DFT results

With DFT-r2SCAN, we obtain for Zr₅InSb₂ (I4/mcm) an In–In nearest-neighbor distance of 2.83 Å, a Zr–Zr nearest-neighbor distance of 2.83 Å and a minimum Zr–Sb interatomic distance of 2.95 Å.

With r2SCAN+rVV10, we obtain for Rb₃AlSe₃ (C2/m) a minimum Al–Se interatomic distance of 2.36 Å and a minimum Rb–Se interatomic distance of 3.29 Å.

Calculations on MnPdAu₂ (P4/mmm) with DFT-r2SCAN yield an Au–Au nearest-neighbor distance of 2.77 Å, a minimum Mn–Au interatomic distance of 2.78 Å and a minimum Pd–Au interatomic distance of 2.80 Å.

Calculations on EuAgBi (P6₃/mmc) with r2SCAN+rVV10 yield a minimum Ag–Bi interatomic distance of 2.81 Å and a minimum Eu–Ag interatomic distance of 3.47 Å.

Calculations on Sc₂TiPtN (P4/mmm) with DFT-r2SCAN yield a minimum Ti–N interatomic distance of 2.01 Å, a minimum Sc–N interatomic distance of 2.19 Å and a minimum Sc–Pt interatomic distance of 2.97 Å.

With r2SCAN+rVV10, we obtain for Rb₂ScSe₃ (Cmcm) a minimum Sc–Se interatomic distance of 2.46 Å and a minimum Rb–Se interatomic distance of 3.47 Å.

With r2SCAN+U, we obtain for CuIrF₆ (P-1) a minimum Cu–F interatomic distance of 1.90 Å and a minimum Ir–F interatomic distance of 1.92 Å.

Calculations on Co₂TiIn (P4/mmm) with DFT-r2SCAN yield a minimum Co–Ti interatomic distance of 2.55 Å and a minimum Co–In interatomic distance of 2.75 Å.

With DFT-r2SCAN, we obtain for Zr3NiAl2N (Fd-3m) a minimum Zr–N interatomic distance of 2.26 Å and a minimum Ni–Al interatomic distance of 2.57 Å.

With r2SCAN+rVV10, we obtain for KCu2IBr2 (P21/m) a minimum Cu–Br interatomic distance of 2.48 Å, a minimum Cu–I interatomic distance of 2.65 Å and a minimum K–Br interatomic distance of 3.26 Å.

Calculations on NiPt5Cu6 (Immm) with DFT-r2SCAN yield a minimum Pt–Cu interatomic distance of 2.55 Å and a minimum Ni–Cu interatomic distance of 2.61 Å.

Calculations on Mg4FeO5 (P-1) with r2SCAN+U yield a minimum Mg–O interatomic distance of 2.08 Å and a minimum Fe–O interatomic distance of 2.11 Å.

With r2SCAN+rVV10, we obtain for Ca₅Y₃Se₈ (R-3m) a minimum Y–Se interatomic distance of 2.89 Å and a minimum Ca–Se interatomic distance of 2.91 Å.

Calculations on HoCo₄B (P6/mmm) with DFT-r2SCAN yield a minimum Co–B interatomic distance of 2.04 Å, a Co–Co nearest-neighbor distance of 2.41 Å, a minimum Ho–B interatomic distance of 2.88 Å and a minimum Ho–Co interatomic distance of 2.88 Å.

With DFT-r2SCAN, we obtain for Ti₄Ni₂As₃ (Amm2) a minimum Ni–As interatomic distance of 2.39 Å and a minimum Ti–As interatomic distance of 2.50 Å.

Calculations on Ca₆IrTe₂ (P-62m) with r2SCAN+rVV10 yield a minimum Ca–Ir interatomic distance of 2.96 Å and a minimum Ca–Te interatomic distance of 3.23 Å.

With DFT-r2SCAN, we obtain for SrCaMgF₆ (P-31c) a minimum Mg–F interatomic distance of 2.00 Å, a minimum Ca–F interatomic distance of 2.24 Å and a minimum Sr–F interatomic distance of 2.45 Å.

With DFT-r2SCAN, we obtain for WFe₅Si₄ (P4/mmm) a minimum Fe–Si interatomic distance of 2.33 Å and a minimum W–Fe interatomic distance of 2.63 Å.

Calculations on La3NiSi2 (Pnma) with DFT-r2SCAN yield a minimum Ni–Si interatomic distance of 2.51 Å, a minimum La–Ni interatomic distance of 2.95 Å and a minimum La–Si interatomic distance of 3.05 Å.

With r2SCAN+U, we obtain for ZnCrP₂O₇ (P-1) a minimum P–O interatomic distance of 1.50 Å, a minimum Zn–O interatomic distance of 1.97 Å and a minimum Cr–O interatomic distance of 1.98 Å.

With DFT-r2SCAN, we obtain for BaNbO₂N (P4/mmm) a minimum Nb–N interatomic distance of 2.05 Å, a minimum Nb–O interatomic distance of 2.06 Å and a minimum Ba–O interatomic distance of 2.90 Å.

With DFT-r2SCAN, we obtain for RuRh₂ (C2/m) a Rh–Rh nearest-neighbor distance of 2.61 Å and a Ru–Ru nearest-neighbor distance of 2.62 Å.

Calculations on C₈H₆BrNS (P2₁2₁2₁) with r2SCAN+rVV10 yield a minimum C–H interatomic distance of 1.08 Å, a minimum C–N interatomic distance of 1.16 Å, a C–C nearest-neighbor distance of 1.35 Å, a minimum C–S interatomic distance of 1.72 Å and a minimum C–Br interatomic distance of 1.89 Å.

With DFT-r2SCAN, we obtain for Ba₈Sr₂In (P-1) a minimum Ba–In interatomic distance of 3.56 Å, a Ba–Ba nearest-neighbor distance of 3.92 Å and a minimum Ba–Sr interatomic distance of 4.27 Å.